Calculated properties

ZnGaInO4 [P2/m, no. 10], Ga_i defect, cation-ordered structure, total magnetic moment 0 μB for q = +3 and 1 μB for q = +2, metastable configuration at q = +3 by DD-r2SCAN (remark: the same atoms are lower as another defect; one charge is never the lowest (negative U)) → charge-state transition level (+3/+2) referenced to the VBM 3.23 eV, charge-state transition level (+3/+2) under the CBM 0.86 eV
cubic Y2O3 [Ia-3], Al on Y's site, in its lowest form at each charge by r²SCAN (remark: the supercell may bias an open shell's anisotropy; not checked against measurements) → lowest eigenvalue of the elastic dipole tensor in charge state +1, with the Fermi level at the VBM (positive for lattice expansion) -12.7 eV, elastic dipole P_mid (intermediate eigenvalue, positive for outward expansion of the crystal), charge +1, E_F = VBM -11.7 eV, largest principal value of the elastic dipole tensor in charge state +1 with the Fermi level at the VBM (positive for lattice expansion) -8.3 eV
polar Pca2₁ phase of Hf0.5Zr0.5O2 with 3.12 cat.% Ca and compensating vacancies on 1.56% of O sites, coherent with the (001) plane of the polar phase at +2% biaxial strain, in its own most stable orientation, one SQS supercell (Zr16Hf15CaO63) by r2SCAN+rVV10 → effective coordination number of calcium 5.9, mean bond length at Ca sites 2.314 Å, effective coordination number of hafnium 6.6, mean bond length at Hf sites 2.135 Å, effective coordination number of zirconium 6.5, mean bond length at Zr sites 2.150 Å
Ce-doped monoclinic HfO2 (P21/c) with 6.25% of cation sites substituted, coherent with the (111) plane of the polar phase at +2% biaxial strain, in its own most stable orientation, one SQS supercell (Hf30Ce2O64) by r2SCAN+rVV10 (remark: not checked against measurements) → computed energy gap (counting any defect levels) 2.59 eV
vacuum-separated ZrO2 (001) slab containing 6 cation planes and constructed from the non-centrosymmetric orthorhombic structure (space group Pca2_1), ε_biaxial = +3%, 1 OH⁻(ads) on P+ and 1 H⁺(ads) on P− per cell of area 28 Å², polar axis ∥ [001] by r2SCAN+rVV10 (remark: not checked against measurements) → bulk-referenced out-of-plane strain between cation planes 1 and 2 (labeled from the face with positive bound polarization charge) -5.6 %, bulk-referenced out-of-plane strain between cation planes 2 and 3 (labeled from the face with positive bound polarization charge) -1.6 %, bulk-referenced out-of-plane strain between cation planes 3 and 4 (labeled from the face with positive bound polarization charge) -1.4 %, bulk-referenced out-of-plane strain between cation planes 4 and 5 (labeled from the face with positive bound polarization charge) 1.4 %, bulk-referenced out-of-plane strain between cation planes 5 and 6 (labeled from the face with positive bound polarization charge) -2.5 %
reaction HCOOH* → HCO* + OH* on Ru(0001) precovered with 1.3 PhEt per nm², 1.59 nm² cell, PhEt: ethylbenzene by RPBE//rev-vdW-DF2 (remark: any barrier to entering the layer is left out) → transition-state energy referenced to the vapour-phase reactant 0.47 eV
gas-phase reaction Ge(vinyl)4 → GeH(vinyl)3 + C2H2 by transition-state theory on ωB97M(2)//PBE0-D3(BJ) (remark: not checked against measurements; a lower saddle may have been missed) → lg(k∞/s⁻¹) at T = 200 °C -27.8, lg(k∞/s⁻¹) at T = 300 °C -20.6, lg(k∞/s⁻¹) at T = 400 °C -15.5
DMAC (AlMe2Cl) on bare AlN(10-10), adsorbed without dissociation, 1.08/nm² by RPBE-D3//r2SCAN+rVV10 (remark: not checked against measurements; at best metastable, as a reacted form is lower in r2SCAN+rVV10) → adsorption energy referenced to ½ [Me2AlCl]2 -2.52 eV
Al2O3/As-terminated In0.5Ga0.5As(001), As atom (bonded to 1 Al at 2.44 Å, 1 As at 2.49 Å, 1 Ga at 2.59 Å and 1 In at 2.70 Å; 4.8 Å from the defect's centre; 1.1 Å into the In0.5Ga0.5As from the interface) at a regular As-As bond with added H (charge +1; 1.4 Å into the In0.5Ga0.5As from the interface) in a stack by r2SCAN ΔSCF on HSE06 geometries (remark: atoms' shifts narrowly missed their lab check; one small model of the interface; the alloy is an ordered stand-in) → As 3d core-level shift relative to the same atom in the defect-free structure 1.10 eV
FeB-type PtY [Pnma, no. 62], r2SCAN-relaxed structure, b < c < a by r2SCAN + Boltzmann transport with a constant mean free path (remark: not checked against measurements) → orbital magnetoresistance with the field perpendicular to the current (three-axis average, field × mean free path = 100 T nm) 1.8 %, orbital magnetoresistance with the field perpendicular to the current (three-axis average, field × mean free path = 1000 T nm) 53 %, orbital Δρ_∥/ρ_0 averaged over three axes at Bℓ = 100 T·nm 1.1 %, orbital Δρ_∥/ρ_0 averaged over three axes at Bℓ = 1000 T·nm 22 %
amorphous SiO2 with 4.1 OH per nm², O atom (in a molecule with no bond to the surface; bonded to S; accepting an H bond from O; one of 2 alike) of intact adsorbed MeSO3H, coverage 0.69 per nm² by r2SCAN ΔSCF on r2SCAN+rVV10 geometries (remark: not checked against measurements; one small patch, and a learned potential made the glass; the surface is metastable, as it has a lower form) → ΔBE(O 1s) relative to gas-phase MeSO3H (O bonded to S) -0.57 eV, initial-state part of the O 1s shift (relative to O bonded to S in gaseous MeSO3H) 0.37 eV, final-state (screening) part of the O 1s shift (relative to O bonded to S in gaseous MeSO3H) -0.94 eV
hydrogen-terminated silicon (100)-(2×1) with one hydrogen atom at each end of every dimer, band of the Si-H stretch of SiH bonded to three Si (4 modes per cell) at the reacting site before the step Si-H* + RuCp2 → Si-Ru(C5H5)* + CpH, 1.2 nm² surface cell by r2SCAN+rVV10 → average length of the bonds undergoing the stretching vibration 1.493 Å, longitudinal Cartesian force constant between the bonded atoms 16.1 eV/Å²
OH on Ir(111) with 1.9 preadsorbed MeCp ligands per nm², supercell area of 1.61 nm² by optB88-vdW//rev-vdW-DF2 (remark: the same calculation in rev-vdW-DF2 missed its lab check on clean surfaces; the clean surface's cell may differ in width) → E_ads − E_ads(clean surface), positive if weaker -0.12 eV
atomic nitrogen occupying a subsurface interstice of nickel/silicon-terminated NiSi(111), axes b < a < c, the most weakly bound atom of an adsorbed layer of 5.2 N atoms/nm² (4 per cell), with the others left on the surface, most stable site 2.15 to 4.3 Å deep by rev-vdW-DF2 (remark: the layer reconstructs the surface, and other reconstructions may be lower) → height of N relative to the top atomic plane of the clean surface -4.18 Å, N–Si NN distance 1.74 Å, N–Ni NN distance 1.99 Å, distance d_N–N to the nearest neighbouring N of the overlayer 5.80 Å, QTAIM charge of N -1.83 e
B-Nb2O5 [C2/c], interstitial Li by DD-RSH-CAM (remark: a lower state may be missing; this method missed its lab check on levels) → emission bandwidth at 300 K for hole capture by a center of charge 0 0.67 eV
reaction CoH2Cl(g) → CoHCl(g) + H(g) by PBE0-D3(BJ)//ωB97X-D3(BJ) (remark: not checked against measurements; a ground state's spin is unsure; a species has a lower, rearranged form) → dissociation energy at 0 K 0.45 eV